Calculated properties

- gas-phase dissociative ionization e⁻ + SiMe3(iBu) → SiMe3 + iBu⁺ (rearranged) + 2 e⁻: r2SCAN-D4//ωB97X-D3(BJ) (remark: not checked against measurements) thermochemical threshold energy at 0 K 9.90 eV
- gas-phase dissociative electron attachment e⁻ + iPrNH2 → NHiPr⁻ + H, parent molecule: isopropylamine: PBE0-D3(BJ)//ωB97X-D3(BJ) (remark: not checked against measurements) thermochemical threshold energy at 0 K 3.50 eV
- the gas-phase dissociative ionization e⁻ + SeH(NMe2) → Se(NMe2) + H⁺ + 2 e⁻: ωB97M-V//ωB97X-D3(BJ) (remark: not checked against measurements) thermochemical threshold energy at 0 K 16.17 eV
- gas-phase dissociative ionization e⁻ + Ir(CNMe) → Ir⁺ + CNMe + 2 e⁻, CNMe: methyl isocyanide: B2GP-PLYP-D3(BJ)//ωB97X-D3(BJ) (remark: not checked against measurements; a ground state's spin is unsure) thermochemical threshold energy at 0 K 11.78 eV
- SrBr⁻ formation by electron attachment to gas-phase SrBr2 with loss of a neutral bromine atom: CCSD(T)//ωB97X-D3(BJ) (remark: not checked against measurements) thermochemical threshold energy at 0 K 2.99 eV
- gas-phase dissociative electron attachment e⁻ + AlH2(nPr) → AlH(nPr) + H⁻: ωB97M-V//ωB97X-D3(BJ) (remark: not checked against measurements) thermochemical threshold energy at 0 K 2.89 eV
- gas-phase dissociative electron attachment e⁻ + Ge(OH)(hfac) → Ge(hfac) + OH⁻, hfac: hexafluoroacetylacetonato: B2GP-PLYP-D3(BJ)//ωB97X-D3(BJ) (remark: not checked against measurements) thermochemical threshold energy at 0 K 2.12 eV
- gas-phase ion-pair formation e⁻ + SnCpCl3 → SnCpCl2⁺ + Cl⁻ + e⁻: ωB97M-V//ωB97X-D3(BJ) (remark: not checked against measurements) thermochemical threshold energy at 0 K 7.44 eV
- the gas-phase dissociative ionization e⁻ + Mo(iPrCp)2H → Mo(iPrCp)2⁺ + H + 2 e⁻: ωB97M-V//ωB97X-D3(BJ) (remark: not checked against measurements) thermochemical threshold energy at 0 K 8.24 eV
- gas-phase dissociative electron attachment e⁻ + Hf(NH2)2(NMe2) → Hf(NH2)2 + NMe2⁻: PBE0-D3(BJ)//ωB97X-D3(BJ) (remark: not checked against measurements; the spin-orbit correction may lower a closed shell slightly too much) thermochemical threshold energy at 0 K 3.46 eV
- the gas-phase dissociative ionization e⁻ + Si(OMe)2(OiPr) → Si(OMe)2⁺ + OiPr + 2 e⁻: B2GP-PLYP-D3(BJ)//ωB97X-D3(BJ) (remark: not checked against measurements) thermochemical threshold energy at 0 K 11.37 eV
- CdBr⁻ formation by electron attachment to gas-phase CdBr2 with loss of a neutral bromine atom: CCSD(T)//ωB97X-D3(BJ) (remark: not checked against measurements) thermochemical threshold energy at 0 K 0.95 eV